Simulation summary

W3Fe [R-3m]; HISS; density of states within about 0.4 eV of the Fermi level 0.382 states/eV per atom; largest spin moment on one atom 3.150 μB